Computed values

HfAuZn4 (No. 191), under uniaxial strain of -0.8% in the [0001] direction / OFR2 / atomic volume: 15.4 A^3/atom